crystal, symmetry, theory, result
AgPbBr3, Pm, GGA-PBEsol, one-third of the trace of the high-frequency dielectric tensor 4.679; n∞ (orientational average) 2.163
La2IrTe, #166, optB88-vdW, DOS near EF (about ±0.2 eV) 0.662 states/eV per atom; avg. Fermi velocity vF 4.130 10⁵ m/s